DFT results

C20H11ClN2O3 (P-1, No. 2) by r²SCAN+rVV10 -> atomic volume 10 Å³/atom
Sc3HfCu2 (P4mm) by DFT-r2SCAN -> saturation magnetization 0.15 T, spin polarization ratio at the Fermi level 28 %
CaV(BO3)2 (P-1, No. 2) by r²SCAN+U -> bandgap pressure coefficient α_P -2.8 meV/GPa, computed hydrostatic deformation potential of the gap (dE_g/dlnV) 0.35 eV, computed direct-gap volume deformation potential a_V -0.13 eV, d(log moment)/d(log volume) 0.42, bulk modulus B 125 GPa
C10H8Er2N4O14S (C2/c, No. 15) by r²SCAN+rVV10 shifted to the HSE06 gap -> refractive index for 589 nm light polarised at an angle of 31° to the a-axis 1.56, refractive index at 589 nm for light polarized along b 1.82, n(589 nm) at 14° from c 1.86
TaVW2 (F-43m, No. 216) by DFT-r2SCAN -> Drude plasma frequency 7.44 eV, rms Fermi velocity ⟨v_F²⟩^(1/2) 6.18 ×10⁵ m/s, ρ_0λ product 6.18 ×10⁻¹⁶ Ω m²
YAgAu2Zn2 (P-3m1) by DFT-r2SCAN -> ε_2^inter(3 eV) 5.7, ε_2^inter(5 eV) 6.3
Sr3Ag3Au2 (Cmcm, No. 63) by DFT-r2SCAN -> DOS(E_F) 0.37 per eV per atom
NaLi3SiO4 (I41/a) by DFT-r2SCAN -> splitting of the top two valence bands 0.00 eV
Ag4Sb3Te8 (C2/m, No. 12) by r²SCAN+rVV10 -> NN Ag–Te separation 2.74 Å, NN Sb–Te separation 2.97 Å
BaZn2SnSi (I4mm) by DFT-r2SCAN -> atomic volume 23 Å³/atom
IrSbS (Pca21) by r²SCAN shifted to the HSE06 gap -> computed blueshift of the absorption onset from the bandgap 0.53 eV, direct absorption edge (α = 10 μm⁻¹) 2.62 eV, absorption coefficient at 589 nm from direct transitions 0.00 per μm, theoretical maximum power conversion efficiency of a 0.5 μm thick solar cell from direct absorption 11.2 %
Ti3CuGa2 (P4/mmm, No. 123) by DFT-r2SCAN -> stiffness matrix element C11 217 GPa, stiffness matrix element C12 62.7 GPa, stiffness matrix element C13 104 GPa, stiffness matrix element C33 184 GPa, stiffness matrix element C44 108 GPa, stiffness matrix element C66 54.9 GPa